First-principles data

Ir3Al4 (C2/m) | BEEF-vdW | volume: 15 A^3/atom
Pb5CdS6 (P-3m1), (10-10) surface, 10.7 Å film | HSE06 | average nearest-neighbour interatomic distance: 2.721 Å | geometric slab thickness excluding atomic radii: 9.744 Å | shortest nearest-neighbor distance: 2.568 Å
Ra2CaWO6 (Fm-3m) | PBEsol (remark: doubtful) | hole conductivity effective mass (directional harmonic mean): 2.484 m₀
4H-carborundum, rhodium-for-silicon substitution (Rh_Si) (site 2 of 2), 1 in 16 | PBEsol (remark: doubtful) | net spin magnetic moment per cell: 0.250 Bohr magnetons | largest atomic spin magnetic moment: 0.084 Bohr magnetons